Relaxed structures from a DFT study of an O vacancy near the interface of SiO2 on GaN(1-100)

They can include metastable forms and reference structures, such as a clean host or a free molecule. Learned potentials proposed many of the starting structures, and made any amorphous part.

A periodic cell (Ga160H8N160O139Si70, charge +1, net moment 1 μB), relaxed in HSE06:
537
Lattice="12.7344 10.3688 0 -12.7344 10.3688 0 -0.7418 0.9081 25.2844" pbc="T T T"
N -1.838 4.715 0.428
N -1.848 15.075 0.451
Ga -1.832 2.741 0.613
N 4.564 4.836 0.626
Ga 1.386 8.034 0.618
N -1.885 9.892 0.644
N 1.463 10.023 0.612
N -11.283 10.053 0.606
Ga -1.835 13.096 0.609
N 4.569 15.198 0.607
Ga 1.393 18.427 0.579
Ga 1.399 2.807 0.716
N -5.021 4.608 0.697
N 1.39 4.755 0.692
Ga -1.809 7.942 0.674
Ga -5.002 8.015 0.7
Ga 7.735 8.017 0.708
N 10.844 9.901 0.68
Ga 1.402 13.151 0.686
N -5.029 14.977 0.714
N 1.389 15.107 0.668
Ga -1.807 18.316 0.676
Ga -8.186 8.052 0.794
Ga 4.545 8.051 0.811
N -8.118 10.009 0.834
N 4.619 10.005 0.835
Ga -8.147 13.249 0.813
Ga 4.589 13.239 0.798
N -5.043 9.985 0.911
N 7.694 9.986 0.917
Ga -5.009 13.063 0.949
Ga 7.727 13.064 0.946
Ga -0.219 0.246 1.514
Ga -3.401 5.364 1.548
Ga -0.257 5.428 1.489
Ga -0.216 10.601 1.499
Ga -0.25 15.794 1.479
N -0.229 2.194 1.593
Ga -6.571 5.418 1.64
Ga 2.966 5.478 1.603
N -3.4 7.311 1.635
N -0.192 7.377 1.605
N -0.226 12.55 1.577
Ga -3.406 15.731 1.564
Ga 2.966 15.844 1.58
N -3.396 17.68 1.642
N -0.176 17.749 1.583
Ga 6.159 5.423 1.655
N -6.582 7.361 1.683
N 2.916 7.417 1.683
N 6.154 7.365 1.693
Ga -9.753 10.65 1.696
Ga -3.391 10.578 1.723
Ga 2.985 10.642 1.699
Ga 9.337 10.585 1.742
N -3.337 12.522 1.733
N 9.397 12.528 1.735
N -9.754 12.601 1.699
N 2.98 12.593 1.685
N 2.913 17.788 1.657
Ga -6.593 10.632 1.841
Ga 6.142 10.632 1.843
N -6.627 12.571 1.841
N 6.107 12.571 1.835
Ga -0.229 2.82 3.431
N -3.388 4.77 3.423
N -0.233 4.782 3.365
N 2.969 4.805 3.445
Ga -0.205 8.001 3.436
N -0.207 9.966 3.381
Ga -0.224 13.184 3.416
N -3.391 15.136 3.432
N -0.229 15.149 3.354
N 2.973 15.172 3.425
Ga -0.199 18.371 3.421
N -0.21 20.336 3.387
Ga -3.367 2.818 3.529
Ga 2.965 2.848 3.515
Ga -9.795 8.016 3.489
Ga -6.579 7.989 3.519
Ga -3.388 7.964 3.471
Ga 2.939 8.018 3.51
Ga 6.155 7.992 3.529
Ga 9.346 7.966 3.476
N -3.384 9.923 3.526
N 9.346 9.924 3.541
N -9.773 9.974 3.501
N 2.968 9.975 3.509
Ga -3.366 13.182 3.527
Ga 2.969 13.214 3.502
N -6.587 15.164 3.499
N 6.152 15.163 3.486
N -6.588 9.939 3.612
N 6.147 9.942 3.618
Ga -6.589 13.214 3.612
Ga 6.147 13.214 3.608
Ga 1.349 5.421 4.348
Ga -1.789 15.779 4.346
Ga 1.356 15.787 4.332
N -1.779 2.172 4.422
N 1.354 2.198 4.39
Ga -4.969 5.412 4.388
Ga -1.793 5.412 4.354
Ga 4.544 5.435 4.407
N -8.199 7.377 4.417
N -4.976 7.356 4.421
N -1.782 7.361 4.396
N 1.354 7.372 4.422
N 4.538 7.38 4.433
N 7.759 7.357 4.428
Ga -11.383 10.611 4.375
Ga -1.773 10.582 4.381
Ga 1.353 10.609 4.374
Ga 10.959 10.584 4.39
N -1.773 12.54 4.412
N 1.358 12.565 4.379
Ga -4.972 15.781 4.395
Ga 4.548 15.8 4.394
N -1.776 17.729 4.387
N 1.358 17.739 4.406
Ga -8.197 10.605 4.456
Ga -4.967 10.585 4.452
Ga 4.542 10.607 4.469
Ga 7.765 10.588 4.465
N -4.963 12.546 4.452
N 7.771 12.547 4.455
N -8.199 12.561 4.465
N 4.537 12.562 4.463
Ga -1.797 2.817 6.245
Ga 1.359 2.824 6.226
N -4.971 4.77 6.232
N -1.8 4.772 6.207
N 1.361 4.78 6.201
N 4.557 4.784 6.247
Ga -1.782 7.994 6.237
N -1.784 9.949 6.225
N 10.947 9.948 6.233
N -11.37 9.962 6.216
N 1.372 9.961 6.218
Ga -1.792 13.182 6.236
Ga 1.367 13.189 6.215
N -4.976 15.14 6.239
N -1.797 15.14 6.202
N 1.369 15.146 6.186
N 4.564 15.15 6.235
Ga -1.779 18.364 6.228
Ga 1.374 18.374 6.237
Ga -8.187 8.003 6.256
Ga -4.977 7.994 6.254
Ga 1.369 8.005 6.255
Ga 4.545 8.006 6.272
Ga 7.755 7.996 6.261
N -4.976 9.947 6.275
N 7.759 9.947 6.29
N -8.19 9.954 6.272
N 4.554 9.957 6.29
Ga -8.184 13.198 6.277
Ga -4.97 13.185 6.272
Ga 4.558 13.195 6.277
Ga 7.767 13.185 6.277
Ga 2.947 5.42 7.14
N 2.953 12.549 7.148
Ga -3.378 15.772 7.147
Ga -0.21 15.778 7.132
Ga 2.957 15.785 7.127
Ga 6.169 15.777 7.149
N -0.219 2.178 7.166
Ga -3.38 5.403 7.157
Ga -0.221 5.411 7.153
N -6.587 7.36 7.16
N -3.372 7.355 7.159
N -0.202 7.363 7.208
N 2.951 7.372 7.206
N 6.147 7.364 7.175
Ga -9.787 10.597 7.155
Ga -6.585 10.59 7.156
Ga -3.372 10.585 7.154
Ga -0.205 10.586 7.154
Ga 2.951 10.595 7.166
Ga 6.159 10.591 7.185
Ga 9.361 10.588 7.169
N -6.573 12.549 7.168
N -3.377 12.544 7.184
N -0.212 12.543 7.153
N 6.166 12.548 7.178
N 9.355 12.543 7.196
N -9.786 12.552 7.151
Ga -6.573 15.782 7.152
N -3.369 17.723 7.154
N -0.196 17.73 7.19
N 2.953 17.737 7.19
Ga -0.21 20.961 7.158
Ga -0.23 2.82 8.99
N -3.38 4.76 9.002
N -0.225 4.775 9
N 2.949 4.78 8.975
Ga -6.587 7.994 8.993
Ga -3.367 7.989 8.987
Ga 6.142 7.999 9.008
N -6.59 9.946 8.978
N -3.383 9.948 8.987
N -0.202 9.944 8.99
N 6.168 9.948 9.021
N 9.356 9.944 9.007
N -9.778 9.954 8.984
N 2.963 9.954 8.998
Ga -9.777 13.192 8.969
Ga -6.571 13.188 8.992
Ga -3.391 13.175 9.019
Ga -0.215 13.177 8.973
Ga 2.969 13.185 8.966
Ga 6.178 13.184 9.005
Ga 9.344 13.179 9.032
N -6.568 15.142 8.998
N -3.381 15.129 9
N -0.208 15.136 8.979
N 2.963 15.144 8.963
N 6.18 15.137 8.992
Ga -3.365 18.361 8.978
Ga -0.173 18.37 9.03
Ga 2.961 18.378 9.037
N -0.211 20.317 8.993
Ga -0.185 7.994 9.057
Ga 2.953 8.008 9.057
N 1.367 2.166 9.864
Ga -4.96 5.375 9.944
Ga 1.366 5.439 9.912
Ga 4.55 5.425 9.873
N -4.973 7.332 9.862
N 7.765 7.334 9.863
Ga -11.355 10.572 9.916
Ga -8.183 10.579 9.896
Ga -4.999 10.597 9.866
Ga -1.789 10.578 9.899
Ga 1.381 10.559 9.932
Ga 4.557 10.575 9.916
Ga 7.765 10.596 9.926
Ga 10.942 10.59 9.921
N -8.169 12.54 9.87
N -1.795 12.54 9.934
N 1.375 12.526 9.861
N 4.572 12.533 9.87
Ga -4.972 15.751 9.919
Ga -1.788 15.751 9.913
Ga 1.383 15.802 9.888
Ga 4.568 15.787 9.863
N -1.77 17.702 9.922
N -1.803 2.176 9.96
Ga -1.81 5.384 9.963
N -1.786 7.341 9.955
N -8.182 7.369 9.958
N 4.548 7.374 9.98
N 7.752 12.548 9.979
N -4.994 12.556 9.955
N 1.398 7.383 10.08
N 1.401 17.748 10.057
Ga 1.371 2.864 11.638
Ga -4.969 8.009 11.643
Ga 7.761 8.011 11.643
Ga 1.392 13.214 11.634
N 1.357 4.824 11.725
N 4.554 4.79 11.676
N -11.345 9.918 11.736
N -8.202 9.944 11.716
N -1.789 9.933 11.718
N 4.543 9.942 11.741
N 10.96 9.919 11.738
N -5.021 9.957 11.667
Ga -8.185 13.201 11.666
Ga 4.569 13.194 11.664
N 4.574 15.15 11.667
N 1.377 15.182 11.701
Ga -1.764 18.357 11.718
Ga -1.811 2.801 11.805
N -4.933 4.73 11.808
N -1.84 4.756 11.819
Ga -8.15 8.008 11.807
Ga -1.788 7.981 11.773
Ga 4.564 8.008 11.838
N 1.388 9.915 11.758
N 7.77 9.941 11.752
Ga -5.029 13.15 11.817
Ga 7.745 13.148 11.846
Ga -1.776 13.154 11.767
N -4.955 15.097 11.81
N -1.794 15.107 11.785
Ga 1.403 7.994 12.01
Ga 1.433 18.373 11.968
N -9.789 12.588 12.515
N 2.965 12.583 12.521
N -3.392 17.683 12.547
N -0.162 2.129 12.621
N -6.495 7.304 12.6
N 6.244 7.318 12.604
Ga -3.414 10.542 12.582
N -3.39 12.486 12.644
N -0.151 12.491 12.622
Ga -6.607 15.736 12.646
Ga 6.157 15.713 12.644
Ga -3.361 15.777 12.642
Ga 3.001 15.76 12.632
Ga 2.978 5.399 12.668
N -3.427 7.398 12.65
Ga 9.374 10.435 12.748
Ga -6.606 10.519 12.665
Ga -0.201 10.52 12.683
Ga 6.139 10.527 12.68
Ga -9.772 10.608 12.695
Ga 2.961 10.601 12.717
N 9.349 12.405 12.718
N -6.645 12.486 12.741
N 6.101 12.485 12.729
Ga -0.183 15.717 12.721
Ga -0.18 20.911 12.663
Ga -0.223 5.349 12.754
Ga -3.395 5.416 12.83
N -0.256 7.308 12.904
N -0.247 17.672 12.881
N 3.091 17.737 13.029
N 3.094 7.367 13.098
H -3.358 12.707 13.639
H 9.382 12.751 13.678
O 2.922 14.81 14.144
O 2.887 4.428 14.165
Si -6.394 7.93 14.247
Si 6.372 7.95 14.248
O -6.657 9.502 14.178
O 6.165 9.529 14.207
O -3.608 9.749 14.182
H -9.895 10.281 14.172
H 2.867 10.273 14.199
Si 0.07 13.129 14.236
Si -9.848 13.212 14.162
Si 2.923 13.225 14.161
O -0.16 14.711 14.225
O -6.794 14.773 14.167
O 6.002 14.758 14.18
Si 0.036 2.745 14.252
O -0.185 4.323 14.254
Si -3.547 8.156 14.255
O 9.512 9.353 14.269
O -0.265 9.609 14.26
Si -7.005 13.203 14.333
Si 5.777 13.189 14.331
Si -3.424 18.092 14.253
O -0.201 19.98 14.257
Si -0.706 18.487 14.401
Si -0.612 8.069 14.502
O -3.287 5.015 14.61
O -3.049 16.255 14.696
O 1.504 2.281 14.784
O -8.475 12.685 14.813
O 1.534 12.674 14.781
O 4.294 12.706 14.823
Si 3.583 17.884 14.794
O -7.592 7.055 14.911
O 5.189 7.089 14.933
Si 3.62 7.514 14.879
O 7.804 7.513 14.863
O -4.937 7.569 14.883
O -2.154 7.742 14.931
O -1.083 1.921 15.071
O -1.048 12.372 15.113
O 6.709 12.517 15.43
O -6.095 12.62 15.5
O -9.067 8.941 15.592
O 0.14 7.392 15.745
O 3.706 8.949 15.676
O 2.634 16.925 15.68
O 2.808 6.501 15.826
O -0.468 17.8 15.828
O -4.673 14.668 16.106
Si -3.371 4.712 16.188
Si -3.259 15.419 16.156
O -2.178 14.262 16.401
Si -1.36 2.296 16.616
O -2.322 3.559 16.619
O -4.82 4.123 16.563
Si -1.298 12.93 16.605
Si -5.343 13.33 16.726
Si 7.25 13.07 16.846
O -4.333 12.151 17.075
Si -8.887 9.156 17.203
O 8.203 11.846 17.221
O 0.046 2.676 17.295
O -3.13 5.894 17.258
Si 3.883 9.208 17.286
O 0.094 13.353 17.29
Si 2.609 16.815 17.311
Si 0.072 7.637 17.355
O 10.749 11.398 17.391
O -3.206 16.396 17.415
Si -0.102 18.038 17.415
Si 2.737 6.472 17.457
O 0.407 9.207 17.526
O -1.895 11.725 17.488
O -9.976 10.298 17.573
O 2.788 10.348 17.64
O 0.383 19.559 17.56
O 1.063 16.98 17.767
O 3.513 18.055 17.828
O 1.202 6.63 17.929
O -7.492 9.596 17.907
O 3.2 15.449 17.922
O 3.578 7.761 17.954
O 5.261 9.655 18.034
O 6.208 13.326 18.033
O -6.163 13.741 18.045
O 3.377 5.157 18.114
O -1.289 7.383 18.154
Si 9.368 11.473 18.23
Si -3.343 11.625 18.198
Si 1.416 10.048 18.449
O -1.353 17.827 18.389
Si -11.277 9.972 18.475
Si -2.641 6.628 18.605
O -3.698 10.149 18.655
Si 0.477 2.476 18.837
Si 0.435 12.966 18.827
Si -2.687 17.025 18.815
O 9.058 10.058 18.871
O 0.751 11.401 18.962
O 1.732 3.392 19.106
O -3.819 7.632 19.06
O -11.903 11.297 19.109
O -8.44 13.298 19.163
Si 3.157 4.052 19.277
O 9.474 12.66 19.321
O 1.677 13.812 19.299
Si 3.041 14.608 19.307
O -3.896 17.936 19.337
Si -7.091 10.019 19.447
O -3.359 12.671 19.429
Si -6.86 13.114 19.371
O -6.555 11.543 19.465
Si 5.727 13.047 19.542
Si 5.553 9.925 19.634
O 4.208 13.547 19.554
O 1.945 19.334 19.625
Si -4.184 9.044 19.73
O 1.789 9.09 19.672
O -0.809 13.395 19.743
O -0.716 2.951 19.794
O -2.302 5.735 19.934
O -5.798 9.152 19.942
O 5.848 11.486 19.863
Si 8.507 9.012 19.953
O -2.307 16.024 20.032
O 6.9 9.147 20.123
Si -2.102 2.462 20.443
O -8.424 9.93 20.395
O 4.255 9.562 20.543
Si -2.116 12.813 20.465
O 2.964 15.587 20.574
O -6.34 13.84 20.726
O 6.573 13.798 20.706
O 3.216 4.653 20.767
O 3.259 7.218 20.841
Si 2.859 8.768 20.819
Si -9.71 8.999 20.826
O -1.752 11.331 20.944
O 10.875 11.364 21.03
O -9.004 7.607 21.125
O -3.319 9.234 21.101
O -4.54 5.43 21.174
O 5.497 5.883 21.225
O -4.555 15.703 21.227
O 5.492 16.117 21.173
Si -2.942 5.178 21.322
O 9.389 9.206 21.306
Si -2.962 15.46 21.413
O -2.607 3.599 21.457
Si 3.888 5.91 21.493
Si 6.751 15.17 21.534
Si 3.941 16.449 21.495
O -2.6 13.89 21.555
Si -6.05 15.193 21.562
O -0.713 8.988 21.783
Si -2.018 9.963 21.759
O -0.671 19.438 21.761
Si -2.019 20.353 21.842
O 2.015 9.087 22.146
O -10.669 9.35 22.064
O -2.357 5.827 22.717
Si 0.547 9.263 22.804
O -2.365 16.139 22.779
Si 0.6 19.762 22.756
O 3.499 16.192 23.047
O 3.491 5.827 23.072
O 0.308 10.85 23.135
O -12.433 10.964 23.109
O -6.074 15.061 23.182
O 6.741 15.051 23.155
O -2.237 10.461 23.271
O 10.556 10.441 23.374
O -4.536 11.042 23.838
O 8.219 11.049 23.85
O -7.316 11.078 23.899
O 5.429 11.063 23.902
O 2.628 11.237 23.852
O -10.118 11.286 23.872
O -4.454 6.612 23.965
O -4.467 16.963 23.97
Si -2.849 6.49 24.12
O -7.099 6.801 24.117
O 0.599 18.878 24.103
O 5.625 6.832 24.156
O 0.521 8.41 24.17
Si -2.864 16.842 24.155
Si -5.822 5.85 24.251
Si -3.003 11.411 24.287
Si 9.743 11.418 24.325
Si 1.097 11.637 24.271
Si -11.647 11.702 24.278
Si -5.847 16.227 24.272
Si 4.042 16.986 24.343
O -2.652 2.611 24.389
O 0.793 2.894 24.391
Si 4.031 6.626 24.361
O -2.304 7.951 24.391
O -2.664 12.973 24.381
O 0.789 13.199 24.373
O -2.3 18.3 24.404
O -9.248 8.096 24.511
O 3.463 8.099 24.53
H -5.706 8.727 24.471
H 7.05 8.733 24.479
Si -8.709 11.679 24.516
Si 4.027 11.657 24.507
O 4.063 13.25 24.545
Si -5.884 11.541 24.555
Si 6.858 11.536 24.558
O -8.655 13.271 24.559
O -5.786 13.112 24.67
O 6.935 13.109 24.669
H 0.677 5.992 25.009
H 0.675 16.342 24.985
